DFT results

Cr3IrN (space group Pm-3m) was studied in PBEsol, where its density of states N(E) averaged over approximately EF ± 0.4 eV equals 1.169 states/eV per atom.
Within r2SCAN+rVV10+SOC, In2Al4N3As3 (space group P3m1) (at the lattice parameters of Ga2Al4N3As3) is found to have a density of states N(E) averaged over approximately EF ± 0.4 eV of 0.072 states/eV per atom.
Within AM05, manganese nickel nitride (space group P-4m2) is found to have a density of states N(E) averaged over approximately EF ± 0.4 eV of 0.959 states/eV per atom and a maximum local spin moment of 2.419 Bohr magnetons.
Within r2SCAN, AuZnAl4 (space group I41/amd) is found to have a density of states N(E) averaged over approximately EF ± 0.4 eV of 0.211 states/eV per atom.
Within LDA, Sc3IrRuTl (space group I4/mmm) is found to have a density of states N(E) averaged over approximately EF ± 0.4 eV of 0.390 states/eV per atom.
Ni2PdSe4 (space group Cmmm) was studied in r2SCAN+rVV10, where its density of states N(E) averaged over approximately EF ± 0.4 eV equals 0.619 states/eV per atom.
ZrCrGe (space group I4/mmm) was studied in PBEsol, where its density of states N(E) averaged over approximately EF ± 0.4 eV equals 0.770 states/eV per atom and its frequency of the highest optical mode at Γ in the computed cell equals 316.8 1/cm.
Within PBEsol, Hf3Ni2IrCu3Al3 (space group Imm2) is found to have a density of states N(E) averaged over approximately EF ± 0.4 eV of 0.475 states/eV per atom, an arithmetic mean of the Voigt and Reuss shear moduli of 45.63 GPa, a Young's modulus E in the Hill approximation of 125.6 GPa, a frequency of the highest optical mode at Γ in the computed cell of 309.6 1/cm, a ΔH_mix relative to HfIrCuAl (F-43m) and HfNiCuAl (F-43m) of 5.296 meV atom⁻¹ and a ν_VRH of 0.376.
Mg5CdPt4Au2 (space group I4/mmm) (at 5 GPa) was studied in WC, where its density of states N(E) averaged over approximately EF ± 0.4 eV equals 0.247 states/eV per atom.
Within PBEsol, TiSi4TaC6 (space group P3m1) (+1.2% equibiaxial strain in (10-10)) (remark: doubtful: the average over energy may be far from the value at the Fermi level itself, and can even change the other way) is found to have a density of states N(E) averaged over approximately EF ± 0.4 eV of 0.182 states/eV per atom.
Within r2SCAN+rVV10+SOC, LaRu2SiGeN (space group I4mm) is found to have a density of states N(E) averaged over approximately EF ± 0.4 eV of 0.404 states/eV per atom.
Within r2SCAN, Sc2Nb2O7 (space group C2/m) is found to have a density of states N(E) averaged over approximately EF ± 0.4 eV of 0.246 states/eV per atom and a frequency of the highest optical mode at Γ in the computed cell of 773.3 1/cm.
Within vdW-DF-cx, Ti3MoS2Se6 (space group Pmm2) is found to have a density of states N(E) averaged over approximately EF ± 0.4 eV of 0.496 states/eV per atom.
Within rSCAN, Sc4SiGe3 (space group Cm) is found to have a density of states N(E) averaged over approximately EF ± 0.4 eV of 0.481 states/eV per atom.
Ru2Rh4InGa5 (space group I4/mmm) was studied in LDA, where its density of states N(E) averaged over approximately EF ± 0.4 eV equals 0.371 states/eV per atom.
Within r2SCAN+rVV10, VMo2Co9 (space group P-3m1) is found to have a density of states N(E) averaged over approximately EF ± 0.4 eV of 0.840 states/eV per atom and a ΔH_mix relative to VCo3 (Pm-3m) and MoCo3 (Pm-3m) of 15.85 meV atom⁻¹.